With r2SCAN ΔSCF on r2SCAN+rVV10 geometries, we obtain for a Si atom (in C3H7Cl2Si; bonded to C and 2 Cl, and to N of the surface) of the adsorbed product of the step N-H* + Si(nPr)Cl3 → N-Si(nPr)Cl2* + HCl on β-Si3N4(0001) (6.0 NH2/nm², 6.0 NH/nm²) (coverage 0.67 per nm²) (remark: not checked against measurements; the product may have lower forms) a core-level Si 2p3/2 binding-energy shift (relative to Si bonded to C and 3 Cl in gaseous Si(nPr)Cl3) of -2.57 eV, an initial-state part of the Si 2p3/2 shift (relative to Si bonded to C and 3 Cl in gaseous Si(nPr)Cl3) of -1.60 eV and a final-state (screening) part of the Si 2p3/2 shift (relative to Si bonded to C and 3 Cl in gaseous Si(nPr)Cl3) of -0.97 eV.

Calculations on O_Te point defect in suspended monolayer GaTe with r2SCAN+rVV10 (remark: depends on the cell's size; such values missed their lab check) yield a (-1/0) defect level above the top of the valence band of 1.93 eV, a (-1/0) defect level below the bottom of the conduction band of -0.09 eV and a vacuum-aligned ε(0/-1) of -3.60 eV.